First-principles data

## Pb3CdTe4 (11-20) surface [R-3m, no. 166], t_film = 11.2 Å
DFT (r2SCAN) results
electron affinity: 3.97 eV

## In5Ga3P8 [Cm, no. 8], Se-for-P substitution (site 5 of 8), substituted fraction x = 1/24
r2SCAN+SOC results
remark: doubtful: it includes the strain energy of another functional's geometry
substitution energy E_sub: 0.30 eV

## Ti2ZnAl3 [Cmmm, no. 65]
DFT (LDA) results
remark: doubtful: it includes the strain energy of another functional's geometry
formation energy: -0.42 eV/atom

## tetragonal LaVO4, Pd-for-vanadium substitution, substituted fraction x = 1/6
DFT (PBEsol) results
substitution energy E_sub: 10.71 eV

## Sc3GeS2 (11-20) surface [P-3m1, no. 164], t_film = 7.4 Å
DFT (PBEsol) results
γ_surf: 1.32 J/m²

## rutile SnO2, Rh-for-Sn substitution, substituted fraction x = 1/16
rSCAN results
net μ_spin per cell: 1 μB
maximum local spin moment: 0.669 μB

## Co5Ag3 [P1, no. 1], Mg-for-Ag substitution (next to 6 Ag and 6 Co), substituted fraction x = 1/12
DFT (r2SCAN) results
remark: doubtful: it includes the strain energy of another functional's geometry
substitution energy E_sub: -1.04 eV

## Cd5HgS3Se3 [Cm, no. 8]
DFT (r2SCAN) results
density ρ: 5.559 g/cm3
mean NN distance: 2.579 Å
unit cell dimension a: 15.73 Å
b: 4.262 Å
cell length c: 10.12 Å
lattice angle β of the conventional cell: 105.3 °